Calculated properties

| compound | space group | system | functional | remark | result |
|---|---|---|---|---|---|
| Ge(100)-(2×1):Cl with one Cl on each dimer atom | - | etch step H(g) → H (on its neighbour Ge), with the surface's Ge-Ge parted (the first reaction of H• near the Ge-Ge back bond of (*Ge)2GeCl2; once the site has reacted with 1 Cl2), periodic surface cell, 1.28 nm² in area | rev-vdW-DF2//r2SCAN+rVV10 | r2SCAN+rVV10 missed its lab check on barriers; a lower path may exist; another bond may react more easily; includes the strain of a crowded layer; semilocal DFT tends to lower or remove radicals' barriers; the saddle may be that of another motion | E(TS) − E(adsorbed state) 0.02 eV; transition-state energy relative to the separated reactants -0.06 eV; E_a,rev 1.18 eV; overall barrier height, max(E_j − E_i) for state j after state i 0.02 eV |
| atomic H adsorbed on Ru(0001) precovered with 1.3 cymene per nm² | - | 1.59 nm² cell, cymene: p-cymene | r2SCAN+rVV10//rev-vdW-DF2 | the same calculation in rev-vdW-DF2 missed its lab check on clean surfaces; the clean surface's cell may differ in width | adsorption energy penalty vs. the clean surface (positive = weaker binding) 0.00 eV |
| junction between the nitrogen-terminated (111) face of rock-salt TaN and the (111) face of face-centered cubic copper | - | from bottom to top, interface supercell of 9:13 surface cells, strain no more than 1.2%, close-packed rows 14° off those of the crystal before | r2SCAN meta-GGA | an idealized interface | interlayer spacing (between the lower TaN and the upper Cu) 1.87 Å; minimum interatomic distance d_min(N–Cu) from the lower TaN slab to the upper Cu slab 1.94 angstrom; minimum interatomic distance d_min(Ta–Cu) from the lower TaN slab to the upper Cu slab 2.94 angstrom |
| F-terminated Si(100)-(2×1) (one F per dimer atom) | - | etch step F2(g) → F (on a further Si) + F (on a further Si and its neighbour Si), with the surface's Si-Si parted (the first reaction of F2 near the C-Si dimer bond of (*Si)2(*SiF)CF; C in place of the reacting Si atom), simulation box with 1.18 nm² in-plane area | rev-vdW-DF2//r2SCAN+rVV10 | r2SCAN+rVV10 missed its lab check on barriers; another bond may react more easily | E_act (adsorbed reactants → TS) -0.01 eV; transition-state energy relative to the separated reactants -0.18 eV; activation energy of the reverse reaction 5.62 eV; E_a,overall (largest value of later-state energy minus earlier-state energy) 0.00 eV |
| Sr | No. 229 | structure optimized with r2SCAN | r2SCAN meta-GGA | - | Sharvin conductance per unit area through the (001) plane 0.297 ×10¹⁵ S/m²; Sharvin conductance per unit area through the (110) plane 0.284 ×10¹⁵ S/m²; Sharvin conductance per unit area through the (111) plane 0.282 ×10¹⁵ S/m² |
| amorphous InGaZnO_x (In/Ga/Zn molar ratio 1/1/2) | - | O atom (bonded to 2 In and 1 Ga; 2.79 Å from the defect) at interstitial H (charge -1; as H on metal; nearest metals Ga at 1.6 Å, Ga at 2.4 Å, In at 2.4 Å, Zn at 2.5 Å and Zn at 3.2 Å) | LAK on r2SCAN geometries | such values missed their lab check; a learned potential made the glass; usually not the lowest form at this charge | ¹⁷O quadrupole coupling C_Q (eQV_zz/h) 4.85 MHz |
| gaseous W(CO)2(N2)⁺ | - | cation of: dicarbonyl(dinitrogen)tungsten | ωB97M-V//ωB97X-D3(BJ) | - | ground-state spin multiplicity (2S + 1) 4 |
| amorphous SiOₓ with x = 1.5 (modelled as Si44O66) | - | reaction Si-Si + NH3 → Si-NH2 + H-Si of one molecule with one Si-Si bond, at one 2.42 Å bond picked for a low transition state, with the attacked Si bonded to 2 O and 2 Si, and the leaving Si to 2 O and 2 Si at angles of 102°, 111° and 117° to the bond | r2SCAN+rVV10 | the glass is a bond-switching model | ZPVE contribution to the reactant-complex energy (w.r.t. the infinitely separated molecule and glass) 0.14 eV; zero-point energy correction to the transition-state energy relative to the free gas and the empty glass 0.00 eV; ZPE correction to the reaction energy (from the gas-phase molecule and pristine glass) 0.03 eV |
| the gas-phase dissociation iPr-amd → CH3CHNC(CH3)NCH(CH3)2 + CH3 | - | parent molecule: the neutral radical of the N,N'-diisopropylacetamidinato ligand | ωB97M-V//ωB97X-D3(BJ) | not checked against measurements | BDE(0 K) 1.07 eV |
| HfZrO4 | No. 7 | nitrogen interstitial defect (N_{i}), polar orthorhombic phase, Hf and Zr in alternate (001) planes, charge +2, spin 1/2, about C1 symmetry, nucleus: O with 2 Zr at 2.06 to 2.18 Å and 1 Hf at 2.09 Å, 2.49 Å from the atom with the most spin | HSE06 hybrid DFT | - | oxygen-17 hyperfine interaction tensor eigenvalue closest to zero -2.67 MHz; ¹⁷O HFC principal value A_ii (second largest in magnitude) -2.99 MHz; principal component of A(¹⁷O) with the largest absolute value -12.4 MHz; core spin-polarisation contribution to A_iso(¹⁷O) 2.45 MHz |
| Rb2LaNb2O7 | Cmcm | r2SCAN structure, axes c < b < a | HSE06 hybrid DFT | - | a-axis ρ₀λ figure of merit in the constant-mean-free-path approximation 617000 ×10⁻¹⁶ Ω m²; resistivity–mean free path product for transport along b, constant-λ approximation 33.7 ×10⁻¹⁶ Ω m²; resistivity–mean free path product for transport along c, constant-λ approximation 32.1 ×10⁻¹⁶ Ω m²; product of bulk resistivity and electron mean free path ρ_0λ (constant λ, conductivity averaged over directions) 49.3 ×10⁻¹⁶ Ω m² |
| Os2Al3 | I4/mmm | averaged over orientations, single crystal with fully diffuse surfaces | PBEsol + a Boltzmann size-effect model | not checked against measurements; its bulk resistivity comes from a calculation that missed its lab check | electrical resistivity as a 5 nm thin film at 295 K 42.7 uOhm cm; electrical resistivity as a 10 nm thin film at 295 K 32.1 uOhm cm; electrical resistivity as a 20 nm thin film at 295 K 26.4 uOhm cm; electrical resistivity as a 50 nm thin film at 295 K 23.0 uOhm cm |
| gas-phase dissociative electron attachment e⁻ + MoCpH → MoH + Cp⁻ | - | - | PBE0-D3(BJ)//ωB97X-D3(BJ) | not checked against measurements; a ground state's spin is unsure | 0 K thermochemical limit for the reaction 1.21 eV |
| CH3NC(CH3)NCH2 adsorbed on Al-terminated θ-CuAl2(001) | - | - | rev-vdW-DF2 | - | ΔZPE_ads 0.07 eV; Bader charge on the adsorbate (net) -1.77 e; work function shift on adsorption at 1 adsorbate per 1.46 nm² -0.84 eV; top harmonic vibrational frequency of the adsorbed species 3071 cm^-1 |
| a-InGaZnO4 obtained at a quenching rate of 270 K ps⁻¹ | - | O atom (neighbours Ga at 1.85 Å (which has 4 O), Ga at 1.96 Å (4 O), Zn at 2.00 Å (4 O); 2.29 Å from the defect) at an O vacancy (charge +2; the missing O was bonded to 1 In, 1 Ga and 1 Zn; nearest metals In at 1.9 Å, Zn at 2.0 Å, Ga at 2.5 Å, Ga at 3.1 Å and Ga at 3.3 Å), broadening of 1 eV, energy axis shifted so the ZnO peak matches experiment | r2SCAN with half a core hole | such values missed their lab check; a learned potential made the glass | onset energy of the oxygen K-edge NEXAFS spectrum at the 0.25 Mb level 532.24 eV; absorption-weighted mean photon energy ⟨E⟩ at the O K edge from 528 to 548 eV 538.84 eV; E_peak (O K-edge XAS, peak 1 of 4) 534.7 eV; energy position of oxygen K-edge XANES peak 2 of 4 536.6 eV; photon energy at the 3rd of 4 O K-edge absorption maxima 541.5 eV; E_peak (O K-edge XAS, peak 4 of 4) 546.6 eV |
| pristine aluminum (111) substrate | - | surface Al atom (bonded to 6 Al, and to Cl of the adsorbate; 0.4 Å above the adsorbate-free surface's top heavy atom) beside reacted SiH2Cl2 (split into ClH2Si (on Al) and Cl (on Al)), at a coverage of 0.91/nm² | r2SCAN+rVV10 | other products may be lower | d_min(Al–Al) 2.82 angstrom; largest bond length d(Al–Al) 2.88 angstrom; interatomic distance of the Al-Cl bond (substrate to adsorbate) 2.22 angstrom |